Computed values

Crystal; Space group; Case; Theory; Remark; Result
B-Ta2O5; C2/c; Bi_Ta; DD-RSH-CAM; -; "nearest-neighbour Bi–O distance, charge state +2 1.96 Å; off-center displacement of Bi (charge state +2) 0.27 Å; nearest-neighbour Bi–O distance, charge state +1 2.00 Å; off-center displacement of Bi (charge state +1) 0.17 Å; nearest-neighbour Bi–O distance, charge state 0 1.97 Å; off-center displacement of Bi (charge state 0) 0.06 Å"
HfO2; P21/c; baddeleyite-type, a < b < c setting, β = 100°, isotropic in-plane tensile strain in (001), stress-free along the normal; DFT (r2SCAN); not checked against measurements; "first-peak true stress of the perfect crystal in biaxial tension 20.2 GPa; biaxial ε_eng at σ_peak 5.7 %; ratio of theoretical strength to biaxial modulus (σth/M) 0.045"
gaseous Cu(NMe2)⁻; -; doublet, anion of: (dimethylamido)copper; ωB97X-D3(BJ); -; "Hirshfeld charge of the copper atom -0.37 e; q_Hirshfeld(NMe2) -0.63 e; Hirshfeld spin population ρ_spin(Cu) 0.91; Hirshfeld spin pop. on NMe2 0.09"
reaction Mo((CH3)3CN)2Cl2(g) + 1/2 O2(g) → Mo(s) + 2 CH3C(CH3)NH(g) + 1/2 C2H4(g) + CO(g) + 2 HCl(g); -; -; RPBE//rev-vdW-DF2; this method missed its lab check, putting depositions too far uphill; "ΔE_rxn (electronic) 1.69 eV; ΔG_rxn (200 °C, each gas at 1 bar) -1.68 eV; ΔG_rxn (300 °C, each gas at 1 bar) -2.30 eV; ΔG_rxn (400 °C, each gas at 1 bar) -2.92 eV"
oxygen vacancy complexed with NH in the vicinity of the SiO2/InGaZnO4 interface (both amorphous, model 2); -; in the amorphous SiO2, 1.7 Å away from interface 1; HISS; "one site in one model; not checked against measurements"; "EB vs. free NH radical, positive if bound, constant charge 0 7.10 eV; binding energy of NH relative to the free radical (Fermi energy at the a-InGaZnO4 conduction-band minimum, positive if favourable) 7.10 eV"
Al_Ru in a-Ru80P20; -; average over sites; PBEsol on r2SCAN geometries; "not checked against measurements; a learned potential made the glass"; formation energy of the substitutional atom, bulk Al and Ru references -1.20 eV
clean Si(001)-(2×1) surface with one C substituted just below the reaction site; -; reaction BH3(g) → BH2* + H* (dissociative adsorption) at the two atoms of one dimer (bare Si and bare Si), cell cross-section 2.36 nm² parallel to the surface; transition-state theory on r2SCAN+rVV10; this method missed its lab check on barriers; "log10(k/s⁻¹) from the adsorbed state at 400 °C 11.9; log10(k/s⁻¹) from the adsorbed state at 600 °C 12.1; log10(k/s⁻¹) from the adsorbed state at 800 °C 12.2; log10(k/s⁻¹) from the adsorbed state at 1000 °C 12.3"
Ir; Fm-3m; O_Ir–O_Ir pair (both O atoms off-center), 108-site supercell, 2.29 Å apart, on lattice sites 2.72 Å apart, sharing no host neighbours, one O beside 2 Ir, one O beside 3 Ir; PBEsol on rescaled r2SCAN geometries; "the same calculation in r2SCAN missed its lab check on indium's pairs in Cu and Ag; may include binding to the vacancy beside O; the interaction reaches far, so further shells and periodic images may matter"; Eb (positive if bound) 0.755 eV
•Si≡Si3 defect near the HfSiO4/Si(001) interface; -; 0.5 Å into the Si from interface 2, the lower (001) face of Si against HfSiO4, total charge 0, reaction: Si• + H2 → Si-H + H; RPBE; "one path at one site in one model; the released atom ends up bonded, not free; an end point may not be fully relaxed; more than one step, with one saddle converged; the same calculation in HSE06 missed its lab check"; transition-state energy relative to the isolated neutral dangling bond and gas-phase H2 1.42 eV
diamond cubic Si; Fd-3m; Ga on Si's site next to interstitial C, net spin 1 μB at charge 0 and 0 μB at charge -1, in a metastable form at charge -1; HISS; this method missed its lab check; "acceptor ionization energy (1-/0) 1.34 eV; transition level ε(1-/0) measured down from the CBM 0.08 eV"
amorphous In-Ga-Zn-O (In:Ga:Zn = 2:1:1); -; 99 O atoms, pristine, quenched model 1; HSE06 on r2SCAN geometries; "such values missed their lab check; a learned potential made the glass"; "mean absolute ¹⁷O quadrupolar coupling constant C_Q over all sites 3.74 MHz; average absolute ¹⁷O NQCC (C_Q) across the 51 sites bonded to 3 metal cations 4.68 MHz; average absolute ¹⁷O NQCC (C_Q) across the 48 sites bonded to 4 metal cations 2.75 MHz"
In-As bond breaking by OH⁻(aq) in InAs modeled as an In(OH)2(H2O)-AsH2 cluster; -; 1 M etchant, +3 explicit H2O, hydrolytic cleavage; ωB97M-V/SMD//B3LYP-D4; "this method missed its lab check; the metal has fewer neighbors than in many solids, so may react far more easily than its film; the metal may hold too few waters; ωB97M-V's barriers on metals are below measured ones"; "free energy of activation ΔG_act (25 °C, max. rise from reactants or any prior minimum) 110.5 kJ mol⁻¹; base-10 logarithm of the per-bond Eyring rate in s⁻¹ at 25 °C and an etchant concentration of 1 mol L⁻¹ -6.6"
bare Ru(0001) slab; -; Hf atom (bonded to 4 I, and to 3 Ru of the surface) of intact adsorbed HfI4, surface coverage 0.99 nm⁻²; PBEsol ΔSCF on r2SCAN+rVV10 geometries; "its lab check passed, but had no case like this; partly dissociated, with a bond stretched by over 18%; its calibration, in a metal, may not carry over; less sure for a transition metal in a compound"; Hf 4f7/2 binding energy (referenced to the Fermi level, calibrated to one measured line) 15.00 eV
amorphous InGaZnO4 of low density (5.24 g/cm³); -; "In atom (bonded to 5 O; 3.85 Å from the defect) at an O vacancy holding two H (charge +2; as one H on metal and a hydroxyl; the missing O was bonded to 2 In and 2 Zn; nearest metals Zn at 1.9 Å, Zn at 2.0 Å, In at 2.3 Å, In at 2.7 Å and Ga at 3.5 Å)"; DFT (r2SCAN); "not checked against measurements; a learned potential made the glass; without the cell's charged background, about 0.2 eV higher per unit of positive charge; with the core hole its sign may differ"; "In 1s XPS binding energy shift (initial-state approximation) referenced to the mean of all In sites in the defect-free film 0.36 eV; In 1s BE shift (initial state only, same atom, defective minus pristine) 0.14 eV"
surface decomposition of Al(CH3)2Cl2* to Al(CH3)2Cl* + Cl* on the Al termination of Al3Ti(110); -; -; harmonic transition-state theory on RPBE//rev-vdW-DF2; the saddle is mainly another motion than the bond's breaking; "log10 k_fwd (s⁻¹) at 200 °C 6.1; log10 k_fwd (s⁻¹) at 300 °C 7.2; log10 k_fwd (s⁻¹) at 400 °C 8.0"
ScAl7N8; Cm; Re on Sc's site, an ordered alloy; hybrid DFT (HSE06); -; photoluminescence linewidth at 300 K for recombination of a conduction-band electron with the defect in charge state +2 0.61 eV
a Ge dangling bond (backed by three Si) near the interface of SiO2 on relaxed Si0.75Ge0.25(001); -; 0.5 Å into the Si0.75Ge0.25 from interface 2, total charge 0, reaction: Ge• + H2 → Ge-H + H; LC-ωPBE; "one path at one site in one model; the same calculation in HSE06 missed its lab check"; forward barrier height 1.29 eV
adsorbate-free W(100); -; one impact of a neutral 15 eV He atom, incident along the normal, on a line that passes 1.87 Å from W at the top and 1.94 Å from W at the top, slab at 0 K, at the moment of the greatest force on the projectile; r2SCAN+rVV10 on r2SCAN geometries; "not checked against measurements; one trajectory, not a mean"; potential energy referenced to the undisturbed surface and a distant projectile 14.21 eV
the reaction Sc(CH3C(O)CHC(CH2)O)* → Sc* + CH3C(O)CHC(CH2)O* on Al/Sc-terminated Al3Sc(111); -; -; RPBE//rev-vdW-DF2; this method puts whole depositions too far uphill; reaction energy relative to isolated adsorbed species, without coadsorbate interactions 1.59 eV
gas-phase dissociation GaMe3(NH3)⁺ → GaMe2(NH3)⁺ + CH3; -; -; ωB97M-V//ωB97X-D3(BJ); not checked against measurements; E_diss at 0 K 0.41 eV
one Sb atom on free-standing monolayer 1H-WS2 with one W vacancy; -; -; r2SCAN+rVV10; "not checked against measurements; a trap on the path costs more to leave; assumes that the spin changes freely; leaving the opening costs more"; through-sheet diffusion barrier from where the atom lands 1.50 eV
adsorbed SiHOH on Si-terminated tetragonal MoSi2(112); -; -; rev-vdW-DF2; this method missed its lab check; energy of formation from H2O(g), SiH4(g) and H2(g) -1.34 eV
gas-phase reaction Te(OiPr)2 → Te(OH)(OiPr) + propene; -; -; transition-state theory on r2SCAN-D4//PBE0-D3(BJ); not checked against measurements; "log10(k∞/s⁻¹) at 200 °C -8.7; log10(k∞/s⁻¹) at 300 °C -4.7; log10(k∞/s⁻¹) at 400 °C -1.9"
SO2 on clean anatase TiO2(101); -; adsorbed as the whole molecule, 0.86 per square nanometre; r2SCAN+rVV10; -; "substrate deformation energy E_def,sub 3.26 eV; molecular deformation energy on adsorption 0.54 eV; interaction energy between the deformed adsorbate and the deformed surface -4.82 eV; dispersion component of the adsorption energy from the nonlocal correlation functional -0.28 eV; change in zero-point energy upon adsorption 0.08 eV; highest harmonic wavenumber of the adsorbate 977 cm⁻¹"
aqueous-phase attack of the OH⁻ ion that cleaves the Si–N bond of Si(NH2)2(OH)-N(SiH3)2 (a cluster representing silicon nitride); -; 3 additional explicit H₂O, etchant at 1 mol L⁻¹, associative reaction path; ωB97M-V/C-PCM//B3LYP-D4; "this method missed its lab check; ωB97M-V's Si-N barriers are far below those from measured etch rates"; "free energy of activation ΔG_act (25 °C, max. rise from reactants or any prior minimum) 59.2 kJ mol⁻¹; base-10 logarithm of the per-bond Eyring rate in s⁻¹ at 25 °C and an etchant concentration of 1 mol L⁻¹ 2.4"
clean Si-Co-Si trilayer-terminated CoSi2(111) with adsorbed C2H6; -; adsorbed as the whole molecule, 0.91 per square nanometre; r2SCAN+rVV10; -; "substrate deformation energy E_def,sub 0.00 eV; molecular deformation energy on adsorption 0.00 eV; interaction energy between the deformed adsorbate and the deformed surface -0.20 eV; dispersion component of the adsorption energy from the nonlocal correlation functional -0.15 eV"
the reaction iPr-amd* + CH3CH2OH* → HiPr-amd* + CH3CH2O* on Co(0001); -; HiPr-amd: N,N'-diisopropylacetamidine, iPr-amd: N,N'-diisopropylacetamidinate; r2SCAN+rVV10//rev-vdW-DF2; the same calculation in rev-vdW-DF2 missed its lab check; E_act vs. separately adsorbed reactants 0.22 eV
amorphous In-Ga-Zn-O (In:Ga:Zn = 4:2:3); -; "O atom (bonded to 1 In, 1 Ga and 1 Zn; 3.65 Å from the defect) at an O vacancy (charge 0; the missing O was bonded to 2 In and 2 Zn; nearest metals In at 1.7 Å, In at 2.2 Å, Zn at 2.2 Å, Zn at 2.6 Å and In at 3.4 Å)"; DFT (r2SCAN); "not checked against measurements; a learned potential made the glass; with the core hole its sign may differ"; "O 1s XPS binding energy shift (initial-state approximation) referenced to the mean of all O sites in the defect-free film -0.45 eV; O 1s BE shift (initial state only, same atom, defective minus pristine) -0.07 eV"
reaction 3 MoH2Cp2(g) + SiH4(g) → Mo3Si(s) + 6 CpH(g) + 2 H2(g); -; -; ωB97M-V with measured sublimation enthalpies and rev-vdW-DF2's formation energy of the solid; this method missed its lab check; ΔHr at 298 K -2.55 eV
the gas-phase reaction SnMe3(NHiPr) → SnHMe3 + HN=CMe2; -; -; PBE0-D3(BJ); not checked against measurements; "ΔH‡ (298 K), one step 225.7 kJ mol⁻¹; entropy of activation at 298 K and 1 bar (one step) -11 J/(mol K)"
AlRu; Pm-3m; unsupported (110) film with a thickness of 1.48 nm, made, [1-10] transport, 7 ML slab, 300 K; PBEsol on rescaled r2SCAN geometries; "not checked against measurements; functionals differ widely on its moments"; "ballistic conductance per unit width 17.2 G₀/nm; ballistic conductance per unit area 0.903 ×10¹⁵ S/m²; ballistic G/A as a fraction of the bulk value 0.659; relative conductivity σ/σ_bulk (constant-τ approximation, same τ for both) 0.534"
Ge; -; Se_Ge, net charge: +1, unpaired electrons: 1; DFT-PBEsol; from a small supercell, whose images affect the defect strongly; "Se-Ge bond length (3 nearest Ge atoms) 2.60 Å; d(Se–Ge) for the 4th nearest Ge atom 2.62 Å"